Calculated properties

When the thallium rubidium lanthanum oxide TlRbLa2O4 (P-6m2) is calculated with LDA (VWN) (remark: doubtful), the mh* (harmonic average over directions) is 1.774 m_0. When MgHgZn2TeSe3 (Cm) (-3% biaxial strain in the (001) plane) is calculated with PBEsol, the mh* (harmonic average over directions) is 0.193 m_0, the strain energy Es is 8.818 meV per atom and the average in-plane stress (tensile positive) is -1.801 GPa. We ran PBEsol on theta-Al2O3 (C2/m) and found that its mh* (harmonic average over directions) is 4.157 m_0. When SrHOBr (P63mc) is calculated with MGGAC, the mh* (harmonic average over directions) is 1.502 m_0. When CdZn3S3Te (R3m) is calculated with LDA, the mh* (harmonic average over directions) is 0.307 m_0, the shear modulus (VRH average) is 25.50 GPa, the isotropic Young's modulus in the Voigt–Reuss–Hill (VRH) scheme is 67.92 GPa, the second-order elastic constant C11 is 108.9 GPa and the second-order elastic constant C12 is 54.01 GPa. When Ne (Fm-3m) is calculated with LDA (remark: doubtful), the mh* (harmonic average over directions) is 3.849 m_0. We ran r2SCAN on MnGeO4 (C2/m) and found that its mh* (harmonic average over directions) is 2.263 m_0 and its max. atomic spin moment ms is 2.705 μB. We ran LDA on ordered Ga0.6In0.2Al0.2N (R3m) (remark: doubtful) and found that its mh* (harmonic average over directions) is 0.688 m_0. When SrHOCl (P63mc) is calculated with mBEEF (remark: doubtful), the mh* (harmonic average over directions) is 7.122 m_0. We ran r2SCAN on Sn2Zn2SiO8 (C2/m) (remark: doubtful) and found that its mh* (harmonic average over directions) is 3.436 m_0. We ran r2SCAN on ordered Si0.5Ge0.5 (P3m1) and found that its mh* (harmonic average over directions) is 0.178 m_0. We ran HSE06 on CaAsP (Pna21) (remark: doubtful) and found that its mh* (harmonic average over directions) is 3.411 m_0. When C16H8Br2As2O2 (P21/c) is calculated with TASK (remark: doubtful: the cells may differ in a second way, such as a distortion that only some of them made, so their differences needn't come from the stated change), the mh* (harmonic average over directions) is 0.579 m_0. When As2OS2 (P4/nmm) is calculated with rVV10 (remark: doubtful: the gap is so narrow that the bands may be inverted), the mh* (harmonic average over directions) is 0.062 m_0. When Hf4N2O5 (I4cm) is calculated with TASK, the mh* (harmonic average over directions) is 1.705 m_0. When AgGaTe2 (I-42d) (+1% biaxial strain in the (001) plane) is calculated with PBEsol (remark: doubtful: the gap is so narrow that the bands may be inverted), the mh* (harmonic average over directions) is 0.072 m_0.